First-principles data

1. Pb2HfZrO6 (lead hafnium zirconium oxide) [No. 123]: SevenNet-l3i5 (machine-learned potential) minimum optical phonon frequency ω_min at the Γ point (imaginary modes negative) -124.6 cm-1
2. Mn3FeAs4 (manganese iron arsenide) [No. 6]: SevenNet-l3i5 (machine-learned potential) heat of formation -0.30 eV atom⁻¹
3. Ti3Nb3C4 (titanium niobium carbide) [No. 156]: DFT-LDA density ρ 6.383 g/cm^3, avg. NN distance r_NN 2.107 Å, a-axis lattice constant 3.065 Å, unit-cell parameter c 15.04 Å, Nb-site bond distance averaged over the first neighbor shell 2.167 Å
4. WMoCo3Ru3 [P-6m2], at 10 GPa: DFT (PBEsol) density of states N(E) averaged over approximately E_F ± 0.2 eV 0.780 states/eV per atom